Computed values

monoclinic HfO2, complex formed by calcium on the hafnium site and nitrogen on the oxygen site, charge +1, spin 1, on the O site with 3 Hf at a mean 2.08 Å, about C1 symmetry, nucleus: O with 1 N at 1.26 Å, 2 Hf at 2.30 to 2.36 Å and 1 Ca at 2.43 Å, 1.26 Å from the atom with the most spin by PBEsol on HSE06 geometries → isotropic ¹⁷O hyperfine coupling a -7.62 MHz, axial ¹⁷O hyperfine coupling b (A∥ = a + 2b) 19.6 MHz, quadrupole coupling eQVzz/h of ¹⁷O -7.79 MHz, net spin on the atom (in its Voronoi cell) 0.459 electrons